Calculated properties

We ran r2SCAN+rVV10 with HSE06 band edges on Pna21 ZnGeN2(010) on P41212 SiO2(101) and found that its valence band step from SiO2 to ZnGeN2 is 1.55 eV and its conduction band step from SiO2 to ZnGeN2 is -2.74 eV.
We ran r2SCAN+rVV10 with HSE06 band edges on the Sb(0001)–baddeleyite-type ZrO2(−111) interface and found that its n-type Schottky barrier is 1.52 eV.
When F-43m GaAs(110) on Fm-3m HfO2(110) is calculated with r2SCAN+rVV10, the separation work is 0.77 J m⁻², the shortest interatomic distance across the interface is 1.85 Å and the interface dipole is 1.80 eV.
When a Sb2Te(0001)/Cs2PbCl6(111) junction is calculated with r2SCAN+rVV10, the shortest interatomic distance across the interface is 3.36 Å and the interface dipole is -1.61 eV.